{"formula": "F/a-HfO2 at 6.7 F atoms nm⁻²", "case": "surface Hf atom (bonded to 5 O and F, and to F of the adsorbate; 3.3 Å below the adsorbate-free surface's top heavy atom) beside intact adsorbed MoF6, coverage 0.84 per nm²", "xc": "r2SCAN on r2SCAN+rVV10 geometries", "remark": "one small patch, and a learned potential made the glass; the surface is metastable, as it has a lower form; a bond of the surface opens", "net Bader charge of the hafnium atom in the ground state [e]": 2.67, "Bader atomic charge q(Hf) in the core-hole final state, hole charge counted [e]": 2.84}